Calculated properties

crystal	space group	case	theory	remark	result
amorphous HfO<sub>2</sub>/amorphous InGaZn<sub>4</sub>O<sub>7</sub> heterostructure	-	Ga atom (bonded to 3 O at 1.86 to 1.89 Å and 1 N at 1.93 Å; bonded to the added N; 0.4 Å into the amorphous InGaZn4O7 from the interface) at an O vacancy with added N (charge +1; 0.2 Å into the amorphous HfO2 from the interface) in a stack	PBEsol ΔSCF on HSE06 geometries	atoms' shifts narrowly missed their lab check; one small model of the interface	core-level Ga 2p binding-energy shift (relative to the same atom without the defect) -0.04 eV; initial-state part of the Ga 2p shift (relative to the same atom without the defect) 0.16 eV; final-state (screening) part of the Ga 2p shift (relative to the same atom without the defect) -0.20 eV
bare tetragonal SrTiO3(001), SrO-ended	-	ordered monolayer of the thiol C4H10S (R-SH → RS* + H*, R = butyl, H* on a surface anion), 3.3 molecules per nm², 1 per cell	optB88-vdW on rev-vdW-DF2 geometries	not checked against measurements	reaction energy per molecule (from the uncoated surface and the gas, negative if favourable) -1.78 eV
the reaction 13/2 ScSi(s) + ScCp3(g) → 15/2 ScH2(s) + 13/2 SiC(s) + 17/2 C(s)	-	-	r2SCAN+rVV10//rev-vdW-DF2	this method missed its lab check, putting depositions too far uphill	electronic reaction energy -9.26 eV; reaction free energy with each gas at 1 bar (200 °C) -8.51 eV; reaction free energy with each gas at 1 bar (300 °C) -8.07 eV; reaction free energy with each gas at 1 bar (400 °C) -7.63 eV
HfZrO4	Pc	F on O's site next to La on Zr's site, polar orthorhombic phase, Hf and Zr in alternate (001) planes, charge +1, spin 1/2, on the O site with 2 Hf and 1 Zr at a mean 2.11 Å, about C1 symmetry, nucleus: La with 7 O at 2.29 to 2.94 Å and 1 F at 2.47 Å, part of the defect, 2.32 Å from the atom with the most spin	DD-PBE0 on HSE06 geometries	a lower, rearranged state exists	net spin on the atom (in its Voronoi cell) 0.033 electrons
Rh(CH<sub>2</sub>CHCH<sub>2</sub>)(CO)<sub>2</sub>* dissociation to Rh(CH<sub>2</sub>CHCH)(CO)<sub>2</sub>* and H* on the Al/Rh-terminated RhAl(110) surface at a preadsorbed C<sub>2</sub>H<sub>5</sub> coverage of 4.0 nm⁻²	-	1.01 nm² cell	harmonic transition-state theory on r2SCAN+rVV10//rev-vdW-DF2	the same calculation in rev-vdW-DF2 missed its lab check on clean surfaces' barriers; the barrier may be too high, as the path starts above the reactants' lowest state; the layer rearranges into a higher form than its reference, and a lower one may exist; may be too fast, as any rise to the separated fragments isn't counted	log10 of the reaction probability per collision from the gas (300 °C, if the layer doesn't block it) 0.0
hafnium (Hf)	P6<sub>3</sub>/mmc, hexagonal	Mg on a lattice site (Mg<sub>Hf</sub>)	PBEsol on r2SCAN geometries	not checked against measurements	solution energy (against bulk Mg) 0.29 eV
α-quartz SiO2	P3221	F on O's site next to Hf on Si's site, net spin 0 μB at charge +1 and 1 μB at charge 0, in a metastable form at charge 0	r²SCAN	it has rearranged away from the named sites; one charge is never the lowest (negative U); such energies were too low in their lab check	vertical photoionization energy (electron release from charge 0) 3.08 eV; vertical emission energy if radiative (hole capture at charge 0) 3.53 eV
reaction Al(C2H5)2(Cp)* → Al(C2H5)(Cp)* + C2H5* on Al-terminated RuAl(100)	-	-	rev-vdW-DF2	this method missed its lab check; an adsorbate's ring lies on the surface, and has nearly left its metal	activation barrier from the adsorbed reactant 0.79 eV
gaseous Zr(OMe)4(OH2)	-	name: aquatetramethoxozirconium	binary-encounter-Bethe (BEB) theory on G0W0 levels//ωB97X-D3(BJ)	not checked against measurements	peak total electron-impact ionization cross section 27.2 Å²; electron energy at the peak of the ionization cross section 82 eV
amorphous AlOF	-	ligand transfer F* + HCOOH → HCOO* + HF, which hands HCOO to a top Al atom (originally bonded to 4 F and 2 O), 1.39 nm² cell	r2SCAN+rVV10	not checked against measurements; one site of one small amorphous model; other bonds change too; the product has a lower form; the starting site has a lower form	reaction energy (from the separated reactants to the separated products) 1.41 eV; desorption energy of the gaseous product 1.79 eV
amorphous In-Ga-Zn oxide (In:Ga:Zn = 1:2:1)	-	In atom (neighbours O at 2.10, 2.15, 2.15, 2.18, 2.20 and 2.27 Å; nearest metal In at 3.17 Å; 4.59 Å from the defect) at an O vacancy holding one H (charge 0; as H on metal; the missing O was bonded to 1 In, 2 Ga and 1 Zn; nearest metals Ga at 1.8 Å, In at 1.9 Å, Zn at 2.6 Å, Ga at 2.6 Å and In at 3.6 Å)	r²SCAN	not checked against measurements; a learned potential made the glass; this method's Ga and In couplings were 30 to 70% too small in two measured radicals; the isotropic part lacks core polarization; this form is never the stable one in HSE06	isotropic ¹¹⁵In hyperfine coupling 91.9 MHz; principal ¹¹⁵In hyperfine value (smallest in size) 88.6 MHz; principal ¹¹⁵In hyperfine value (middle in size) 89.2 MHz; principal ¹¹⁵In hyperfine value (largest in size) 98.0 MHz
gallium arsenide (GaAs)	-	pair made of an O-for-As substitution and a missing As atom (O<sub>As</sub>–v<sub>As</sub>), net spin 1 μB at charge -1 and 0 μB at charge -2, in a metastable form at charge -1	DD-r2SCAN	one charge is never the lowest (negative U); the same atoms are lower as another defect; one vibration describes it poorly; the carrier moves to other atoms on the way, and a lower barrier may exist; such barriers missed their lab check, and real ones can be far lower	Marcus capture barrier (hole capture at charge -2) 0.19 eV
N vacancy near the interface of pseudomorphic Al<sub>0.25</sub>Ga<sub>0.75</sub>N on GaN(0001)	-	1.0 Å into the Al0.25Ga0.75N from interface 1, the Ga face, (0001), of GaN against Al0.25Ga0.75N	HSE06	one site in one model; this method missed its lab check	transition level above valence band of GaN (+3/+1) 0.47 eV; transition level above valence band of GaN (+1/0) 3.14 eV; transition level above valence band of GaN (0/-1) 3.20 eV
initially bare Cu<sub>2</sub>O(111) with 2.4 O per nm² removed and 2 Cl put in place of each	-	reaction O(surface) + 2 HCl(g) → 2 Cl(surface) + H2O(g), 1.24 nm² cell	HSE06//r2SCAN+rVV10	not checked against measurements; a rebuilt layer, which a real surface needn't reach; its electronic state is in doubt	mean reaction energy (from zero up to this coverage) -2.30 eV; mean reaction energy (from 0.8 per nm² up to this coverage) -2.24 eV
beta-gallium oxide	-	Pb-for-Ga substitution (Pb<sub>Ga</sub>), on the Ga site with 6 O neighbours at a mean 2.00 Å, net spin 1 μB at charge 0 and 0 μB at charge -1	HSE06	one charge is never the lowest (negative U); such energies were too low in their lab check	vertical photoionization energy (electron release from charge -1) 1.95 eV
SiH<sub>3</sub>(NiPr<sub>2</sub>) on chlorinated monoclinic HfO<sub>2</sub>(-111) with 2.3 terminal and 6.9 bridging Cl per nm²	-	coverage 0.76 per nm², intact	HSE06-D3//r2SCAN+rVV10	not checked against measurements	adsorption energy (negative if bound) -0.63 eV